Simulation summary

1. α-cristobalite SiO<sub>2</sub>(101) with single silanols (one OH per surface Si) at 4.9 per nm², reaction O-Zr(NMe2)3* + H2O → O-Zr(NMe2)2(OH)* + HNMe2 (co-reactant's ligand exchange; following O-H* + Zr(NMe2)4 → O-Zr(NMe2)3* + HNMe2; the grafted Zr is bonded to one O and one OH of the surface), 1.63 nm² simulation cell: ωB97M-V//r2SCAN+rVV10 (remark: not checked against measurements; other bonds change too; the starting surface has a lower form) E(separated products) − E(separated reactants) -1.65 eV, energy of the adsorbed products relative to the separated reactants, before desorption -1.42 eV
2. La2MgCu2 (P4/mbm), r2SCAN structure: r2SCAN+SOC + Boltzmann transport with a constant relaxation time (remark: the same calculation in r2SCAN missed its lab check on Hall coefficients for a constant mean free path) weak-field ordinary Hall coefficient at 295 K with the magnetic field along the a axis -4.59 ×10⁻¹⁰ m³/C, initial slope dρ_H/dB of the ordinary Hall resistivity at 295 K for B ∥ c (negative if electron-like) -3.74 ×10⁻¹⁰ m³/C, low-field ordinary Hall constant at 295 K, averaged over field directions (positive if hole-like) -4.31 ×10⁻¹⁰ m³/C
3. aqueous-phase hydrolysis of the Si-O linkage by water in the Si(OH)<sub>3</sub>-OSi(OH)<sub>3</sub> cluster representing SiO<sub>2</sub>, 4 additional explicit water molecules, pure water, associative pathway, not the lowest one found: ωB97M-V/SMD//B3LYP-D4 (remark: this method missed its lab check) ΔG‡ at 25 °C (maximum rise in G from the reactants or any prior minimum) 83.1 kJ/mol
4. SiC (P6<sub>3</sub>mc), one Al atom replacing one C atom at the (4,2)-type single Shockley SF on (0001), 6H polytype, Zhdanov symbol read towards the Si-terminated face, charge state q = -1: r²SCAN Q<sub>Bader</sub>(Al), site nearest the fault plane 2.06 e, nearest-neighbour distance of Al at the site closest to the fault plane 2.179 Å, net atomic charge of Al from Bader analysis, far from the fault 2.06 e, distance between Al and its closest neighboring atom, far from the fault 2.179 Å
5. amorphous SiOₓ with x = 1.5 (modelled as Si44O66), reaction Si-Si + HF → Si-F + H-Si of one molecule with one Si-Si bond, at one 2.34 Å bond picked as typical, with the attacked Si bonded to 2 O and 2 Si, and the leaving Si to 4 Si at angles of 96°, 97° and 104° to the bond, before the molecule comes: r2SCAN+rVV10 (remark: the glass is a bond-switching model) Bader charge on the attacked Si atom 1.58 e, Bader effective charge of the departing Si atom 0.24 e
6. the reaction CHCHCHCCH* → CHCHCHC* + CH* on Si-terminated CoSi2(111): rev-vdW-DF2 (remark: not checked against measurements) energy of reaction with all species adsorbed separately 1.52 eV
7. amorphous MgAl2O4, reaction Al-O + H2O → Al-OH + H-O of one molecule with one Al-O bond, at one 1.83 Å bond picked for a low transition state, with the attacked Al bonded to 4 O, and the leaving O to 3 Al at angles of 112° and 131° to the bond, with the molecule beside it, before it reacts: r2SCAN+rVV10 (remark: a learned potential made the glass; other bonds change too) Bader charge on the attacked Al atom 2.50 e, Bader effective charge of the departing O atom -1.65 e, q<sub>Bader</sub>(O of the molecule) -1.44 e, QTAIM charge of the transferred H atom 0.67 e
8. unpassivated monoclinic HfO<sub>2</sub>(-111) surface, reaction HfCp(NMe2)3 → Hf(C5H5)(NMe2)2* + NMe2* (dissociative adsorption), 1.31 nm² simulation cell: RPBE//r2SCAN+rVV10 (remark: not checked against measurements) reaction energy from separated reactants to product 0.87 eV, energy of the product at the best site found, relative to the separated reactants -0.04 eV
9. fluorinated β-Ga2O3(010), with 11.6 F per nm², 1.37 nm² cell: r2SCAN+rVV10 (remark: the surface is metastable, as it has a lower form) highest occupied state of the slab relative to the vacuum level -8.92 eV, LUMO energy of the slab with respect to the vacuum level -5.59 eV
10. clean RuAl(110) surface, surface Al atom (bonded to 6 Ru and 2 Al, and to O of the adsorbate; 0.2 Å above the adsorbate-free surface's top heavy atom) beside reacted AlMe2(OiPr) (split into C4H10AlO (on Al and Ru) and CH3 (on Ru)), at a coverage of 1.00/nm²: PBEsol ΔSCF on r2SCAN+rVV10 geometries (remark: its lab check passed, but had no case like this; its calibration, in a metal, may not carry over; other products may be lower) Al 2p3/2 BE (vs. E<sub>F</sub>, one-point calibration to experiment) 72.36 eV
11. amorphous GaZnO_x (Ga/Zn = 1/2), Zn atom (bonded to 4 O at 1.90 to 2.15 Å), defect-free, melt-quenched sample 2: r2SCAN with semicore states (remark: such values missed their lab check; a learned potential made the glass) ⁶⁷Zn quadrupole coupling C_Q (eQV_zz/h) 28.1 MHz
12. gas-phase reaction Hf(MeCp)Et3 → Hf(MeCp)HEt2 + C2H4: transition-state theory on CCSD(T)//ωB97M-V (remark: not checked against measurements; the saddle lies below the separated products) log10 k∞ (s⁻¹) at 200 °C -0.6, log10 k∞ (s⁻¹) at 300 °C 1.6, log10 k∞ (s⁻¹) at 400 °C 3.2
13. amorphous In-Ga-Zn oxide (In:Ga:Zn = 2:1:2), Zn atom (neighbours O at 1.90, 2.01 and 2.03 Å; H at 1.57 Å; nearest metal Zn at 2.79 Å; 1.57 Å from the defect) at an O vacancy holding one H (charge -1; as H on metal; the missing O was bonded to 1 In, 1 Ga and 2 Zn; nearest metals Ga at 1.5 Å, In at 1.9 Å, Zn at 2.2 Å, In at 3.0 Å and In at 3.6 Å): LAK on r2SCAN geometries (remark: such values missed their lab check; a learned potential made the glass; metals trap two of the electrons, and in HSE06 such forms are almost never as stable as charge +1) ⁶⁷Zn quadrupole coupling C_Q (eQV_zz/h) 30.0 MHz, η<sub>Q</sub> 0.14
14. L12 Al3Sc (Pm-3m), Re on Al's site: r²SCAN (remark: not checked against measurements) P<sub>min</sub>, lowest principal value of the elastic dipole tensor P<sub>ij</sub> (P > 0 for expansion) -1.6 eV, middle principal value of the elastic dipole tensor P<sub>ij</sub> (positive = expands the crystal) -1.6 eV, largest principal value of the elastic dipole tensor (positive for lattice expansion) 1.4 eV
15. hydroxylated α-Al<sub>2</sub>O<sub>3</sub>(0001) with 15.3 bridging OH/nm², reaction O-H* + O-HfCl3* → (O)2HfCl2* + HCl (later ligand exchange; following O-H* + HfCl4 → O-HfCl3* + HCl; the grafted Hf is bonded to one O and two OH of the surface), 1.37 nm² simulation cell: r2SCAN+rVV10 (remark: not checked against measurements) net reaction energy to the desorbed, separated products 2.18 eV, energy change of reaction to the separated products at the most favorable site identified 1.83 eV, ΔE<sub>rxn</sub> (adsorbed products, before desorption) 1.53 eV, energy required to desorb the gaseous product 0.65 eV
16. Ni(cyclo[CCHCHCHCH])(CH2CHCH2) adsorbed on Al/Ni-terminated NiAl(110) precovered with 12.8 Al per nm², periodic surface cell of 0.94 square nanometres: rev-vdW-DF2 (remark: this method missed its lab check on clean surfaces; the surface itself rearranges; an adsorbed state may be short-lived) formation energy relative to Ni(s), CH<sub>4</sub>(g) and H<sub>2</sub>(g) 7.95 eV, change in adsorption energy relative to the clean surface (positive = weaker binding) -0.74 eV